Simulation summary

- intermetallic La₃Pt₄Zn₄ (space group Immm, #71): r²SCAN mean on site force constant (La) 84 N/m, mean on site force constant (Pt) 88 N/m, mean on site force constant (Zn) 82 N/m
- Ag₂Se₄SiZn (space group I4̄, #82): r²SCAN mean on site force constant (Ag) 45 N/m, mean on site force constant (Zn) 93 N/m, mean on site force constant (Si) 228 N/m, mean on site force constant (Se) 136 N/m